DFT results

At the r2SCAN+rVV10 level, a free-standing (110) slab of monoclinic (P21/c) ZrO₂ with 8 cation layers (with 4 H2O taken up on each face per 39 Å² cell) (remark: not checked against measurements; some molecules are loosely bound and turn easily; sensitive to the arrangement of H; the k-mesh can miss a band edge) shows an ionisation energy (mean of both faces) of 6.83 eV, an electron affinity (mean of both faces) of 2.50 eV and a calculated band gap (counting any surface states) of 4.33 eV. According to B3LYP-D4/C-PCM, the aqueous Si(OSiH₃)₂Cl-OSiH₃ + F⁻ reaction (Si–O cleavage, SiO₂ cluster model) (3 further explicit waters, etchant at 1 mol/L, associative path) (remark: this method missed its lab check; a lower path may exist) has a Gibbs energy rise at 25 °C (between the two points that set ωB97M-V's barrier) of 79.0 kJ/mol. At the r2SCAN meta-GGA level, an O atom (neighbours Ga at 1.86 Å (which has 5 O), Ga at 1.90 Å (5 O), Ga at 1.91 Å (4 O)) in am-Ga₂O₃ (defect-free, quenched sample 1) (remark: not checked against measurements; a learned potential made the glass) shows an initial-state O 1s binding-energy shift (relative to its element's mean in the defect-free film) of -0.07 eV. At the r2SCAN+rVV10 level, hydroxylated α-Al2O3(0001), with 15.3 bridging OH per nm², after replacing 10.2 OH per nm² by F (1.37 nm² cell) shows a mean Bader charge (added F bonded to 2 Al) of -0.90 e and a mean F-Al bond length (added F bonded to 2 Al) of 1.823 Å. At the r2SCAN meta-GGA level, LiNbO3 in R3c (LiNbO3-type structure, in tension along [10-1-1], other stresses relaxed) shows a strain energy (at 1% tensile strain) of 0.5 meV/atom, a strain energy (at 2.5% tensile strain) of 2.9 meV/atom, a strain energy (at 5% tensile strain) of 10.6 meV/atom, a strain energy (at 7.5% tensile strain) of 21.5 meV/atom, a strain energy (at 8.8% tensile strain) of 27.6 meV/atom and a strain energy (at 10% tensile strain) of 33.8 meV/atom. At the r2SCAN meta-GGA level, the (213) twin boundary in C11b MoSi2 shows a shortest Mo-Mo distance of 2.79 Å, a shortest Mo-Si distance of 2.52 Å and a shortest Si-Si distance of 2.54 Å. According to HISS, a Si dangling bond (backed by three O) near the interface of SiO2 on Si(001) (model 2) (2.6 Å into the amorphous SiO2 from interface 1, total charge 0, reaction: among the atoms of Si• + HCl, a step that breaks H-Cl and Si-H and forms Si-H and Si-Cl) (remark: one path at one site in one model; the dangling bond's spin starts on another atom; not checked against measurements) has a reaction energy (final less initial state) of 0.23 eV. According to scalar-relativistic Hartree-Fock, an isolated system of one neutral chlorine atom and one neutral xenon atom (lowest electronic state found, head-on collision, by centre-of-mass energy) (remark: not checked against measurements) has a distance of closest approach (at 1000 eV) of 0.596 Å and a distance of closest approach (at 3000 eV) of 0.4002 Å. According to r2SCAN meta-GGA, an O atom (bonded to 4 Zn; 3.04 Å from the defect) at an O vacancy holding two H (charge +2; as one H on metal and a hydroxyl; the missing O was bonded to 1 In and 3 Zn; nearest metals Zn at 1.9 Å, Zn at 2.2 Å, In at 2.3 Å, Zn at 2.8 Å and Zn at 3.1 Å) in amorphous In-Zn oxide (In:Zn = 1:5) (remark: such values missed their lab check; a learned potential made the glass) has a quadrupole coupling C_Q of ¹⁷O of 2.41 MHz and a field-gradient asymmetry η of 0.75. At the r2SCAN+rVV10 level, TiCl4 adsorbed on a full inhibitor layer of acetylacetone (enol) (bound by Hacac → C5H7O2* + ½ H2; 2.5 per nm²) on clean (0001) surface of ruthenium (1.57 nm² cell) (remark: not checked against measurements) shows a molecular adsorption energy (negative if bound) of -0.81 eV. According to ωB97M-V/SMD//B3LYP-D4, the first transition state in the aqueous cleavage of the Si-N bond of Si(OSiH3)2(OH)-NHSiH3 (a cluster model of silicon oxynitride) by water (3 further explicit waters, in pure water, associative path; at this point: Si-O forms) has a Si-N Wiberg bond order (bond to the leaving group) of 0.75, an intrinsic atomic orbital charge on the central Si of 1.84 e, an intrinsic atomic orbital charge on the leaving N of -1.17 e and a Si-O Wiberg bond order (forming bond) of 0.23. At the harmonic transition-state theory on RPBE//rev-vdW-DF2 level, the reaction chain-C6* → CCCC* + C2* on Si-terminated MnP-type RhSi(011) (axes b < a < c) (chain-C6: a chain of bare carbon atoms) shows a log10 of the forward rate constant in s⁻¹ (200 °C) of -7.3, a log10 of the forward rate constant in s⁻¹ (300 °C) of -3.7, a log10 of the forward rate constant in s⁻¹ (400 °C) of -1.2 and a log10 of the backward rate constant in s⁻¹ (300 °C, per site at unit coverages) of 1.3. At the binary-encounter-Bethe (BEB) theory on Hartree-Fock orbitals with an ωB97M-V threshold level, gaseous TeMe(SiH3) (name: methyl(silyl)tellurium) (remark: not checked against measurements) shows a total electron-impact ionization cross section at 10 eV of 0.660 Å², a total electron-impact ionization cross section at 12 eV of 1.66 Å², a total electron-impact ionization cross section at 15 eV of 3.53 Å², a total electron-impact ionization cross section at 20 eV of 6.60 Å², a total electron-impact ionization cross section at 30 eV of 10.5 Å² and a total electron-impact ionization cross section at 50 eV of 12.7 Å². According to DLPNO-CCSD(T)/CBS//B3LYP-D4 plus ωB97M-V/SMD solvation, the aqueous oxidation of the Si-Si bond of SiH2(SiH3)-SiH3 (a cluster model of silicon) by HOCl (3 further explicit waters, etchant at 1 mol/L, one-step oxidation) (remark: this method missed its lab check; the change with temperature is unreliable) has a log10 of the Eyring rate per bond in s⁻¹ (80 °C, 1 mol/L of etchant) of -6.2. At the DD-PBE0 level, a-In-Ga-Zn-O (In:Ga:Zn = 5:1:3) containing an H_i defect (168-atom sample no. 6) (remark: a learned potential made the glass; the activation energy is too high, to judge by measurements) shows a long-range migration barrier from the deepest site (charge +1) of 1.53 eV. At the a collision-limit estimate on CCSD(T)//PBE0-D3(BJ) level, the gas-phase reaction WCp(CO)2(NO) → WCp(CO)2 + NO (remark: not checked against measurements; a ground state's spin is unsure) shows a log10 of an upper bound on the high-pressure rate constant in s⁻¹ (200 °C) of -25.0, a log10 of an upper bound on the high-pressure rate constant in s⁻¹ (300 °C) of -17.2 and a log10 of an upper bound on the high-pressure rate constant in s⁻¹ (400 °C) of -11.7. At the CCSD(T)//ωB97X-D3(BJ) level, the gas-phase dissociative ionization e⁻ + CF3C≡CH → CF3 + C2H⁺ + 2 e⁻ (parent molecule: 3,3,3-trifluoropropyne) shows a thermochemical threshold energy at 0 K of 16.94 eV. According to optB88-vdW//rev-vdW-DF2, the reaction Nb(cyclo[CCHCHCHCH])(CO)4* → Nb(CO)4* + cyclo[CCHCHCHCH]* on Si-terminated NbSi2(10-12) (remark: the same calculation in rev-vdW-DF2 missed its lab check; the surface itself rearranges) has an activation barrier from the adsorbed reactant of 1.10 eV. According to r2SCAN on r2SCAN+rVV10 geometries, intact adsorbed GaEt3 on bare a-InGaZnO₄ (coverage 0.86 per nm²) (remark: one small patch, and a learned potential made the glass; partly dissociated, with a bond stretched by over 18%; at best metastable, as a reacted form is lower) has a shift of the vacuum level by the adsorbate (relative to the adsorbate-free surface) of -0.75 eV. At the HSE06 hybrid DFT level, an O vacancy in a stack of monoclinic HfO2(010) between Mo(110) electrodes with 5.6 more O per nm² (9.5 Å from the electrode's outer plane at interface 2, in the monoclinic HfO2, at a site bonded to 4 Hf, 9.4×10¹³ per cm²) (remark: one site in one model; not checked against measurements) shows a formation energy at the electrode's Fermi level (against O2 molecules) of 6.49 eV, a scavenging energy to move this site's O into the electrode (negative if favourable) (between the electrode's inner atoms) of 5.99 eV and an energy to move this site's O to the nearer interface (negative if favourable) of 2.73 eV. According to HSE06 ΔSCF on r2SCAN+rVV10 geometries, a surface O atom (bonded to Si, and to Hf of the adsorbate; 0.3 Å below the adsorbate-free surface's top heavy atom) beside the adsorbed product of the step O-H* + HfBr4 → O-HfBr3* + HBr on α-cristobalite SiO2(101) with 4.9 single silanols per nm² (coverage 0.61 per nm²) (remark: its lab check passed, but had no case like this; the product may have lower forms) has a core-level O 1s binding energy (from the vacuum level of the adsorbate-free surface, calibrated to one measured line) of 537.20 eV and a core-level O 1s binding-energy shift (relative to the substrate's own line) of -0.75 eV. At the PBE0-D3(BJ)//ωB97X-D3(BJ) level, the gas-phase dissociation RhF3 → RhF2 + F (remark: not checked against measurements) shows a bond dissociation energy at 0 K of 2.52 eV. According to PBEsol on HSE06 geometries, gold on a lattice site complexed with hydrogen at an interstitial site in diamond cubic silicon in Fd3̄m, no. 227 (charge +1, spin 1/2, about C1 symmetry, nucleus: Au with 1 H at 1.73 Å and 4 Si at 2.36 to 2.60 Å, part of the defect, 2.49 Å from the atom with the most spin) has a net spin on the atom (in its Voronoi cell) of 0.119 electrons. According to r2SCAN+rVV10, a Ru adatom on Pd(100) (remark: this method missed its lab check on metal adatoms; the slab's magnetism may be an artefact) has an adsorption energy from the free atom (negative if bound) of -4.987 eV. According to LAK on r2SCAN geometries, a Zn atom (bonded to 4 O; 2.52 Å from the defect) at interstitial H (charge +1; as a hydroxyl; nearest metals Zn at 2.2 Å, Zn at 2.5 Å, In at 2.6 Å, In at 2.7 Å and Ga at 2.9 Å) in amorphous In-Ga-Zn oxide (In:Ga:Zn = 5:1:6) (remark: such values missed their lab check; a learned potential made the glass) has a quadrupole coupling C_Q of ⁶⁷Zn of 29.6 MHz. According to optB88-vdW//rev-vdW-DF2, formation of cyclo[C(CH₃)CH₂CH₂CH₂CH₂CH₂]* and H* from cyclo[CH(CH₃)CH₂CH₂CH₂CH₂CH₂]* on the Mo(110) facet (remark: the same calculation in rev-vdW-DF2 missed its lab check) has an activation barrier from the adsorbed reactant of 1.02 eV and an energy of the transition state relative to the gas-phase reactant of 0.17 eV. At the LAK on r2SCAN geometries level, an In atom (bonded to 5 O and 1 H; to 5 O without the defect; 2.36 Å from the defect) at an O vacancy holding one H (charge +1; as H on metal; the missing O was bonded to 4 In; nearest metals In at 2.1 Å, In at 2.2 Å, In at 2.2 Å, In at 2.4 Å and Zn at 3.5 Å) in a-InZnO (In:Zn = 1:1) (remark: such values missed their lab check, which had only other elements; a learned potential made the glass) shows a quadrupole coupling C_Q of ¹¹⁵In of 158 MHz. At the LC-ωPBE-D3(BJ)/SMD//B3LYP-D4 level, the aqueous Si(OH)₃-CH₂SiH₃ + H₃O⁺ acid hydrolysis reaction (Si–C cleavage, cluster model of SiC or SiCO) (2 further explicit waters, etchant at 1 mol/L, dissociative path) (remark: this method missed its lab check; probably too high, as the hydronium must stay beside the bond) shows a Gibbs energy of the reactant complex relative to the separated reactants (25 °C) of 29.2 kJ/mol, a Gibbs energy of the first transition state relative to the separated reactants (H transfer, 25 °C) of 150.8 kJ/mol, a Gibbs energy of the first intermediate relative to the separated reactants (with the bond whole, 25 °C) of 128.6 kJ/mol, a Gibbs energy of the second intermediate relative to the separated reactants (with the bond broken and nothing in its place, 25 °C) of 109.7 kJ/mol, a Gibbs energy of the third transition state relative to the separated reactants (Si-O forms, 25 °C) of 127.3 kJ/mol and a Gibbs energy of the product complex relative to the separated reactants (25 °C) of -46.3 kJ/mol. According to TASK on r2SCAN geometries, Ta-doped β-Ga₂O₃ (C2/m, 8.33% of Ga sites substituted, 3.2×10²¹ cm⁻³) (periodic array of neutral dopants, site beside 6 O, at the undoped r2SCAN lattice, no spin-orbit coupling) (remark: not checked against measurements; dopant states pin the Fermi level, so the carrier count is an estimate) has a mean energy of the minority-spin Ta d level in the conduction band (above the valence band edge) of 7.36 eV, a bottom of the minority-spin Ta d level in the conduction band (above the valence band edge) of 6.91 eV, a top of the minority-spin Ta d level in the conduction band (above the valence band edge) of 8.06 eV, a filling of the minority-spin Ta d level in the conduction band of 0.0 % and a share on Ta of the minority-spin Ta d level in the conduction band of 58 %. According to ωB97X-D3(BJ), gaseous MoO2HCl⁻ (doublet, anion of: chlorohydridodioxomolybdenum) has a Mo-O distance (center to ligand) of 1.709 Å, a Mo-H distance of 1.718 Å, a Mo-Cl distance of 2.372 Å, a Cl-Mo-H angle of 93 degrees, a Cl-Mo-O angle of 114 degrees and a smallest H-Mo-O angle of 105 degrees. According to CCSD(T)//ωB97X-D3(BJ), the gas-phase dissociative ionization e⁻ + CoCl2(NH2) → CoCl2 + NH2⁺ + 2 e⁻ (remark: not checked against measurements) has a thermochemical threshold energy at 0 K of 12.56 eV. At the r2SCAN+rVV10 level, antipolar o-ZrO₂ (Pbca) containing 6.25% Y and 6.25% Gd on a cation basis plus compensating V_O on 3.12% of the O sublattice (stress-free, one quasi-random Zr28Y2Gd2O62 cell) shows an effective coordination number of O of 3.4 and a mean bond length of O of 2.154 Å.